Computed values

r²SCAN predicts that Ni3TlSnS2 (R-3m) has a computed band gap of 0.00 eV.
r²SCAN gives Ba$_3$Nb$_4$O$_{12}$ (P4/mmm, No. 123) a density of 6.08 g/cm³, an energy above competing phases of 21 meV/atom, a cohesive energy of 6.57 eV/atom and a states at Fermi level of 0.20 per eV per atom.
r²SCAN gives Os$_3$Sb$_2$As$_4$ (P$\bar{1}$, No. 2) (ISPIN = 1) a density of 11.06 g/cm³ and a cohesive energy of 4.71 eV/atom.
DD-r2SCANH with spin-orbit coupling gives LuYAl2O6 (P21/m) a computed band gap of 8.95 eV.
r²SCAN predicts that Cd2Re6O3N9 (R3) has a magnetic moment of 0.00 μB/atom.
r²SCAN predicts that LiSc$_2$Cl$_6$ (P4$_2$/mnm, No. 136) has a volume of 22.6 Å³/atom.
r²SCAN predicts that MnVMoO$_6$ (P1, No. 1) has a density of 4.74 g/cm³ and a cohesive energy of 5.59 eV/atom.
r²SCAN predicts that TaAlB$_4$ (P6/mmm, No. 191) has a volume of 8.8 Å³/atom.
r²SCAN gives KMn$_4$AsS$_3$ (Amm2, No. 38) a formation energy of -0.98 eV/atom.
r2SCAN+rVV10 gives LuHBr$_2$ (R3m, No. 160) a volume of 20.9 Å³/atom.
a fit to the RPA's screening (on r2SCAN's bands) predicts that MgIn$_2$Te$_4$ (I$\bar{4}$, No. 82) has an inverse range of the screening of 1.12 Å⁻¹.
PBEsol+DMFT at 600 K, paramagnetic gives Ni6SiO8 (Fm-3m) (double counting: following, kelvin: 600) a gap of the paramagnet by DMFT of 4.9 eV, a paramagnet's largest lasting local moment along one axis by DMFT of 1.9 μB and a largest instantaneous local moment along one axis by DMFT of 1.91 μB.
r²SCAN gives MnNiAs (Pnma, No. 62) a density of 7.26 g/cm³, an energy above competing phases of 14 meV/atom, a cohesive energy of 3.98 eV/atom and a states at Fermi level of 0.30 per eV per atom.
r2SCAN+rVV10 predicts that Pb$_2$FeWO$_6$ (P2$_1$/c, No. 14) has a density of 9.90 g/cm³, an energy above competing phases of 35 meV/atom, a cohesive energy of 5.45 eV/atom and a states at Fermi level of 0.21 per eV per atom.
r²SCAN gives ordered AuI$_{0.75}$Cl$_{0.25}$ (Pmm2, No. 25) an electronic permittivity by r2SCAN of 6.07.
r²SCAN gives MnPtF$_6$ (Fm$\bar{3}$m, No. 225) a density of 4.80 g/cm³, an energy above competing phases of 24 meV/atom and a cohesive energy of 3.86 eV/atom. When MnPtF6 (LiSbF6 type, R-3) is measured, the density is 5.64 g/cm³ (powder).